{"formula": "dissociation of ZrCl3I⁻ into ZrCl3 and I⁻ in the gas phase", "xc": "ωB97M-V//ωB97X-D3(BJ)", "remark": "not checked against measurements", "energy of dissociation at 0 K [eV]": 2.20}
{"formula": "the gas-phase dissociation WH2Cl3⁻ → WH2Cl2⁻ + Cl", "xc": "ωB97M-V//ωB97X-D3(BJ)", "remark": "not checked against measurements", "energy of dissociation at 0 K [eV]": 4.05}
{"formula": "gas-phase dissociation MoO(Me-amd)⁺ → MoO⁺ + Me-amd", "case": "Me-amd: N,N'-dimethylacetamidinato", "xc": "ωB97M-V//ωB97X-D3(BJ)", "remark": "not checked against measurements; a ground state's spin is unsure", "energy of dissociation at 0 K [eV]": 5.90}
{"formula": "gas-phase dissociation Mo(EtCp)(CO)2⁺ (rearranged) → Mo(EtCp)(CO) + CO⁺", "xc": "ωB97M-V//ωB97X-D3(BJ)", "remark": "not checked against measurements; a ground state's spin is unsure", "energy of dissociation at 0 K [eV]": 9.60}
{"formula": "the gas-phase dissociation GaH2(OMe)⁻ → GaH(OMe) + H⁻", "xc": "ωB97M-V//ωB97X-D3(BJ)", "remark": "not checked against measurements", "energy of dissociation at 0 K [eV]": 2.81}
{"formula": "gas-phase dissociation In(iPr)2⁺ → In(iPr) + iPr⁺", "xc": "ωB97M-V//ωB97X-D3(BJ)", "remark": "not checked against measurements", "energy of dissociation at 0 K [eV]": 2.43}
{"formula": "gas-phase dissociation Te(NH2)(NEtMe)⁺ → Te(NEtMe) + NH2⁺", "xc": "ωB97M-V//ωB97X-D3(BJ)", "remark": "not checked against measurements; the ion is at best metastable", "energy of dissociation at 0 K [eV]": 6.18}
{"formula": "dissociation of BaF2⁻ into BaF and F⁻ in the gas phase", "xc": "ωB97M-V//ωB97X-D3(BJ)", "remark": "not checked against measurements", "energy of dissociation at 0 K [eV]": 3.21}
{"formula": "dissociation of CHFI2⁻ into CHI2 and F⁻ in the gas phase", "xc": "ωB97M-V//ωB97X-D3(BJ)", "remark": "not checked against measurements", "energy of dissociation at 0 K [eV]": 2.35}
{"formula": "gas-phase dissociation HfF4(OMe2)⁺ (in loosely held pieces) → HfF3(OMe2)⁺ + F", "xc": "ωB97M-V//ωB97X-D3(BJ)", "remark": "not checked against measurements", "energy of dissociation at 0 K [eV]": 2.22}
{"formula": "gas-phase dissociation C5Me5⁻ → C9H12 (SMILES CC1=C(C)C(C)=C(C)[C]1) + CH3⁻", "case": "parent molecule: pentamethylcyclopentadienyl radical", "xc": "ωB97M-V//ωB97X-D3(BJ)", "remark": "not checked against measurements", "energy of dissociation at 0 K [eV]": 5.75}
{"formula": "the gas-phase dissociation Ti(NCO)4⁺ → Ti(NCO)3⁺ + NCO", "xc": "ωB97M-V//ωB97X-D3(BJ)", "remark": "not checked against measurements", "energy of dissociation at 0 K [eV]": 1.74}
{"formula": "the gas-phase dissociation ZrF4(NCMe)⁻ → ZrF3(NCMe) + F⁻", "case": "NCMe: acetonitrile", "xc": "ωB97M-V//ωB97X-D3(BJ)", "remark": "not checked against measurements", "energy of dissociation at 0 K [eV]": 4.05}
{"formula": "SiFCl2⁻(g) → SiCl2⁻(g) + F(g)", "xc": "ωB97M-V//ωB97X-D3(BJ)", "remark": "not checked against measurements", "energy of dissociation at 0 K [eV]": 6.31}
{"formula": "cleavage of free TiCl2(NH3)⁺ into TiCl(NH3) and Cl with the charge retained on the Cl fragment", "xc": "ωB97M-V//ωB97X-D3(BJ)", "remark": "not checked against measurements; a ground state's spin is unsure", "energy of dissociation at 0 K [eV]": 11.36}
{"formula": "the gas-phase dissociation TaH5⁺ (rearranged) → TaH4 + H⁺", "xc": "ωB97M-V//ωB97X-D3(BJ)", "remark": "not checked against measurements", "energy of dissociation at 0 K [eV]": 7.56}
{"formula": "Ga⁺ + H2O dissociation channel of gaseous Ga(OH2)⁺", "xc": "ωB97M-V//ωB97X-D3(BJ)", "remark": "not checked against measurements", "energy of dissociation at 0 K [eV]": 1.03}
{"formula": "the gas-phase dissociation CuCp(C2H4)⁻ (rearranged) → Cu(C2H4)⁻ (as loosely held pieces) + Cp", "xc": "ωB97M-V//ωB97X-D3(BJ)", "remark": "not checked against measurements; the ion is at best metastable; a dipole-bound anion wouldn't show in this basis", "energy of dissociation at 0 K [eV]": 2.60}
{"formula": "the gas-phase dissociation GaI2⁺ → GaI + I⁺", "xc": "ωB97M-V//ωB97X-D3(BJ)", "remark": "not checked against measurements", "energy of dissociation at 0 K [eV]": 3.83}
{"formula": "gas-phase dissociation SnH3(OiPr)⁻ → SnH2(OiPr)⁻ + H", "xc": "ωB97M-V//ωB97X-D3(BJ)", "remark": "not checked against measurements", "energy of dissociation at 0 K [eV]": 0.93}
{"formula": "gas-phase dissociation n-C3F7OCH3⁺ (in loosely held pieces) → CH3OCF2CFCF3⁺ (rearranged) + F", "case": "parent molecule: heptafluoropropyl methyl ether", "xc": "ωB97M-V//ωB97X-D3(BJ)", "remark": "not checked against measurements", "energy of dissociation at 0 K [eV]": 1.58}
{"formula": "cleavage of free POI⁺ into PI and O with the charge retained on the O fragment", "xc": "ωB97M-V//ωB97X-D3(BJ)", "remark": "not checked against measurements; unsure, as CCSD(T) disagrees", "energy of dissociation at 0 K [eV]": 10.60}
{"formula": "the gas-phase dissociation Hf(MeCp)2Me(OMe)⁻ → Hf(MeCp)Me(OMe)⁻ + MeCp", "xc": "ωB97M-V//ωB97X-D3(BJ)", "remark": "not checked against measurements; more diffuse functions might bind the anion more; the ion is at best metastable", "energy of dissociation at 0 K [eV]": 3.66}
{"formula": "gas-phase reaction Cu(NH3)⁺ → Cu + NH3⁺", "xc": "ωB97M-V//ωB97X-D3(BJ)", "remark": "not checked against measurements", "energy of dissociation at 0 K [eV]": 4.95}
{"formula": "reaction SnBr2⁺(g) → SnBr⁺(g) + Br(g)", "xc": "ωB97M-V//ωB97X-D3(BJ)", "remark": "not checked against measurements", "energy of dissociation at 0 K [eV]": 0.86}
{"formula": "the gas-phase dissociation As(OH)2⁻ → As(OH) + OH⁻", "xc": "ωB97M-V//ωB97X-D3(BJ)", "remark": "not checked against measurements", "energy of dissociation at 0 K [eV]": 2.61}
{"formula": "cleavage of free AlFBr2⁺ into AlFBr and Br with the charge retained on the Br fragment", "xc": "ωB97M-V//ωB97X-D3(BJ)", "remark": "not checked against measurements", "energy of dissociation at 0 K [eV]": 5.17}
{"formula": "gas-phase dissociation SiF(OMe)2⁻ → SiF(OMe)⁻ + OCH3", "xc": "ωB97M-V//ωB97X-D3(BJ)", "remark": "not checked against measurements", "energy of dissociation at 0 K [eV]": 4.52}
{"formula": "dissociation of GaHFCl⁻ into GaHCl and F⁻ in the gas phase", "xc": "ωB97M-V//ωB97X-D3(BJ)", "remark": "not checked against measurements", "energy of dissociation at 0 K [eV]": 3.21}
{"formula": "NbF2Cl⁻(g) → NbFCl⁻(g) + F(g)", "xc": "ωB97M-V//ωB97X-D3(BJ)", "remark": "not checked against measurements; a ground state's spin is unsure", "energy of dissociation at 0 K [eV]": 5.95}
{"formula": "dissociation of AlH3(OH2)⁺ into AlH3 and H2O⁺ in the gas phase", "xc": "ωB97M-V//ωB97X-D3(BJ)", "remark": "not checked against measurements", "energy of dissociation at 0 K [eV]": 4.19}
{"formula": "gas-phase dissociation of the weakly bound complex RuCl2(CO)4⁻ into RuCl(CO)4 and Cl⁻", "xc": "ωB97M-V//ωB97X-D3(BJ)", "remark": "not checked against measurements", "energy of dissociation at 0 K [eV]": 1.30}